Ti₄NbC₂N₃ in R3m, no. 160 by DFT-r2SCAN -> lattice constant a 3.050 Å, lattice constant c 37.36 Å, density 5.801 g/cm³, mean distance to the nearest neighbour 2.139 Å
HgSiN₂ in Pna2₁, no. 33, at a pressure of 2.5 GPa by DFT-PBE -> lattice constant a 5.442 Å, lattice constant b 6.778 Å, lattice constant c 5.379 Å, density 8.592 g/cm³, mean distance to the nearest neighbour 1.889 Å
Ga₂AlBN₄ in Cm, no. 8 by rVV10 -> lattice constant a 14.57 Å, lattice constant b 2.977 Å, lattice constant c 5.246 Å, density 3.646 g/cm³, mean distance to the nearest neighbour 1.690 Å, β of the conventional cell 111.0 °
Cd2Zn2S3Se in Pm by DFT-PBE -> lattice constant a 6.715 Å, lattice constant b 4.044 Å, lattice constant c 7.004 Å, density 4.634 g/cm³, mean distance to the nearest neighbour 2.441 Å, β of the conventional cell 90.03 °
Ba₂TiSnO₆ in P4/mmm, no. 123 by DFT-PBEsol -> lattice constant a 4.054 Å, lattice constant c 8.070 Å, density 6.726 g/cm³, mean distance to the nearest neighbour 2.158 Å
NbPtSe₄ in P2/m, no. 10 by r2SCAN+D3(BJ) -> lattice constant a 5.901 Å, lattice constant b 3.641 Å, lattice constant c 6.265 Å, density 7.450 g/cm³, mean distance to the nearest neighbour 2.545 Å, β of the conventional cell 90.53 °
InGaAlAs₃ in P3m1, no. 156 by DFT-PBEsol -> lattice constant a 4.106 Å, lattice constant c 10.09 Å, density 4.918 g/cm³, mean distance to the nearest neighbour 2.481 Å, shortest distance from As to its first shell of neighbours 2.446 Å, longest distance from As to its first shell of neighbours 2.627 Å
Cs₂Mn₂Sb₂O₇ in Imm2, no. 44 by PBE+U -> lattice constant a 6.104 Å, lattice constant b 10.17 Å, lattice constant c 9.681 Å
In₂AlP₂As in P3m1, no. 156, at a pressure of 1.5 GPa by DFT-r2SCAN -> lattice constant a 4.087 Å, lattice constant c 10.05 Å, density 4.494 g/cm³, mean distance to the nearest neighbour 2.462 Å, shortest distance from P to its first shell of neighbours 2.344 Å, longest distance from P to its first shell of neighbours 2.547 Å
KSc2AgO4 in C2/m, -1.5% uniaxial strain along [100] by DFT-PBEsol -> lattice constant a 12.27 Å, lattice constant b 3.191 Å, lattice constant c 5.541 Å, density 4.796 g/cm³, mean distance to the nearest neighbour 2.149 Å, shortest distance from Ag to its first shell of neighbours 2.308 Å
In5AlN6 in P-4m2, +2.25% biaxial strain in the (001) plane by DFT-r2SCAN -> lattice constant a 3.531 Å, lattice constant c 14.29 Å, density 6.386 g/cm³, mean distance to the nearest neighbour 2.115 Å, shortest distance from N to its first shell of neighbours 1.964 Å, longest distance from N to its first shell of neighbours 2.171 Å
SnGeO₄ in Pmn2₁, no. 31, -1% axial strain in the [100] direction by DFT-PBEsol -> lattice constant a 3.035 Å, lattice constant b 9.262 Å, lattice constant c 4.594 Å, density 6.567 g/cm³, mean distance to the nearest neighbour 1.942 Å, shortest distance from Sn to its first shell of neighbours 2.022 Å
InGa₅As₂Sb₄ in P3m1, no. 156 by DFT-r2SCAN -> lattice constant a 4.287 Å, lattice constant c 20.98 Å, density 5.471 g/cm³, mean distance to the nearest neighbour 2.572 Å
HfZrCl₆ in P312, no. 149 by PBE+D3(BJ) -> lattice constant a 6.038 Å, lattice constant c 6.038 Å, density 4.201 g/cm³, mean distance to the nearest neighbour 2.506 Å, shortest distance from Cl to its first shell of neighbours 2.501 Å, longest distance from Cl to its first shell of neighbours 2.544 Å
Ru₅Ir in R32, no. 155 by DFT-r2SCAN -> lattice constant a 4.701 Å, lattice constant c 12.85 Å, density 14.13 g/cm³, mean distance to the nearest neighbour 2.651 Å, shortest distance from Ru to its first shell of neighbours 2.650 Å, longest distance from Ru to its first shell of neighbours 2.716 Å
Sn2GeSiO8 in P-4m2 by DFT-PBEsol -> lattice constant a 5.834 Å, lattice constant c 8.276 Å, density 2.747 g/cm³, mean distance to the nearest neighbour 1.709 Å
Sr₂RuO₂S₂ in Imm2, no. 44, +1.5% axial strain in the [001] direction by DFT-PBE -> lattice constant a 3.867 Å, lattice constant b 4.594 Å, lattice constant c 14.73 Å, density 4.725 g/cm³, mean distance to the nearest neighbour 2.331 Å, shortest distance from O to its first shell of neighbours 1.934 Å
Ti₂CN in R3̄m, no. 166, biaxial ε∥ = +2%, (0001) plane by DFT-PBEsol -> lattice constant a 3.062 Å, lattice constant c 14.57 Å, density 5.125 g/cm³, mean distance to the nearest neighbour 2.143 Å, shortest distance from Ti to its first shell of neighbours 2.142 Å, longest distance from Ti to its first shell of neighbours 2.148 Å
Ta₂O₅ in Cmmm, no. 65, biaxial ε∥ = +0.8%, (001) plane by DFT-PBEsol -> lattice constant a 3.870 Å, lattice constant b 13.11 Å, lattice constant c 3.857 Å, density 7.499 g/cm³, mean distance to the nearest neighbour 1.944 Å, shortest distance from Ta to its first shell of neighbours 1.914 Å; vs measured: unstrained Ta2O5 (phase not stated): density = 8.2 g/cm³ (given as specific gravity)
Ta₃NbC₄ in Cmmm, no. 65 by DFT-PBE -> lattice constant a 6.337 Å, lattice constant b 8.966 Å, lattice constant c 3.165 Å, density 12.63 g/cm³, mean distance to the nearest neighbour 2.235 Å, shortest distance from Nb to its first shell of neighbours 2.249 Å
Ba₆Cr₅O₁₅ in R32, no. 155 by PBE+U -> lattice constant a 10.23 Å, lattice constant c 13.01 Å
Cd5HgSe6 in P3m1 by DFT-PBEsol -> lattice constant a 4.308 Å, lattice constant c 21.09 Å, density 6.055 g/cm³, mean distance to the nearest neighbour 2.636 Å
VSnS₄ in P2/m, no. 10, biaxial ε∥ = -1.5%, (100) plane by PBE+D3(BJ) (remark: not the ground state) -> lattice constant a 5.503 Å, lattice constant b 3.386 Å, lattice constant c 6.181 Å, density 4.295 g/cm³, mean distance to the nearest neighbour 2.404 Å, shortest distance from V to its first shell of neighbours 2.373 Å
Cr₃Ge in Pm3̄m, no. 221, biaxial ε∥ = -2.25%, (111) plane by DFT-PBEsol -> lattice constant a 3.598 Å, density 8.164 g/cm³, mean distance to the nearest neighbour 2.500 Å, shortest distance from Cr to its first shell of neighbours 2.500 Å, longest distance from Cr to its first shell of neighbours 2.588 Å, strain normal to the (111) plane 2.906 %; vs measured: unstrained Cr3Ge (cubic, Pm-3n): density = 7.28 g/cm³